{"formula": "F-43m CdTe(110) covered by Cmcm CaPtO3(001)", "xc": "r2SCAN+rVV10", "minimum distance across the interface d_min [angstrom]": 2.05}
{"formula": "Pnma BiF3(010) covered by Ccce AuSn4(010)", "xc": "r2SCAN+rVV10", "minimum distance across the interface d_min [angstrom]": 2.72, "interfacial dipole [eV]": -0.448}
{"formula": "P4/nmm LaCuOSe(101) on Fd-3m Si(100)", "xc": "r2SCAN+rVV10", "minimum distance across the interface d_min [angstrom]": 1.68, "interfacial dipole [eV]": -1.01}
{"formula": "P3_121 GeO2(10-11) covered by Fm-3m Pt(110), fit 4", "xc": "r2SCAN+rVV10", "minimum distance across the interface d_min [angstrom]": 1.98}
{"formula": "R-3m LiPb(01-12) on F-43m ZnSe(110)", "xc": "r2SCAN+rVV10", "minimum distance across the interface d_min [angstrom]": 2.55, "interfacial dipole [eV]": -0.686}
{"formula": "Fm-3m Au(111) on P-3m1 SrZn2As2(10-11)", "xc": "r2SCAN+rVV10", "minimum distance across the interface d_min [angstrom]": 2.56, "interfacial dipole [eV]": 1.70}
{"formula": "C2/c BiVO4(110) covered by Fm-3m CoSi2(111)", "xc": "r2SCAN+rVV10", "minimum distance across the interface d_min [angstrom]": 1.69, "interfacial dipole [eV]": 0.970}
{"formula": "P-3m1 TiTe2(0001) on R-3m CaCN2(01-12)", "xc": "r2SCAN+rVV10", "minimum distance across the interface d_min [angstrom]": 3.25, "interfacial dipole [eV]": 0.316}
{"formula": "Fd-3m C(111) covered by I-42d AgGaS2(101)", "xc": "r2SCAN+rVV10", "minimum distance across the interface d_min [angstrom]": 1.86}
{"formula": "Cmcm DyCl3(001) covered by Cmcm Fe3Al2Si4(001)", "xc": "r2SCAN+rVV10", "minimum distance across the interface d_min [angstrom]": 2.27, "interfacial dipole [eV]": -0.0579}
{"formula": "Im-3m K(111) on R-3m RbLaO2(0001), fit 2", "xc": "r2SCAN+rVV10", "minimum distance across the interface d_min [angstrom]": 2.70, "interfacial dipole [eV]": 2.96}
{"formula": "P6_3/mmc MoS2(0001) covered by I4/mmm VNi3(101)", "xc": "r2SCAN+rVV10", "minimum distance across the interface d_min [angstrom]": 2.04, "interfacial dipole [eV]": -0.141}
{"formula": "Fm-3m BaO(100) covered by Fm-3m NdTe(100)", "xc": "r2SCAN+rVV10", "minimum distance across the interface d_min [angstrom]": 2.24, "interfacial dipole [eV]": 2.72}
{"formula": "P63/mmc Zr2InN(0001) on Pnnm InS(010)", "xc": "r2SCAN+rVV10", "minimum distance across the interface d_min [angstrom]": 2.52, "interfacial dipole [eV]": -1.36}
{"formula": "P63/mmc Ru(0001) on I41/a BaWO4(101)", "xc": "r2SCAN+rVV10", "minimum distance across the interface d_min [angstrom]": 2.28, "interfacial dipole [eV]": 3.07}
{"formula": "Fd-3m HfW2(100) on F-43m BN(110)", "xc": "r2SCAN+rVV10", "minimum distance across the interface d_min [angstrom]": 2.06, "interfacial dipole [eV]": -1.28}
{"formula": "P4/nmm LaCuOSe(101) covered by Fm-3m Cu(110)", "xc": "r2SCAN+rVV10", "minimum distance across the interface d_min [angstrom]": 1.98, "interfacial dipole [eV]": 0.557}
{"formula": "P4/nmm Ba2OTe(001) covered by Pm-3m YMg(100)", "xc": "r2SCAN+rVV10", "minimum distance across the interface d_min [angstrom]": 3.33, "interfacial dipole [eV]": 1.16}
{"formula": "Pm-3m NbIr3(110) on I41/amd ScVO4(101)", "xc": "r2SCAN+rVV10", "minimum distance across the interface d_min [angstrom]": 2.03, "interfacial dipole [eV]": 0.372}
{"formula": "Pnma CaH2(001) covered by Fm-3m Au(100), fit 3", "xc": "r2SCAN+rVV10", "minimum distance across the interface d_min [angstrom]": 1.72, "interfacial dipole [eV]": 2.26}
{"formula": "P4/mmm FePt(101) covered by P6_3/mmc NbSe2(0001)", "xc": "r2SCAN+rVV10", "minimum distance across the interface d_min [angstrom]": 2.48}
{"formula": "I4/mmm Ca4Sb2O(001) covered by Fm-3m Pt(111)", "xc": "r2SCAN+rVV10", "minimum distance across the interface d_min [angstrom]": 2.68, "interfacial dipole [eV]": 2.63}
{"formula": "P6_3/mmc CuS(0001) covered by I4_1/amd Sn(101), fit 2", "xc": "r2SCAN+rVV10", "minimum distance across the interface d_min [angstrom]": 2.56}
{"formula": "P4/nmm SnO(001) covered by Fd-3m Bi2Ir2O7(100)", "xc": "r2SCAN+rVV10", "minimum distance across the interface d_min [angstrom]": 2.19, "interfacial dipole [eV]": 0.300}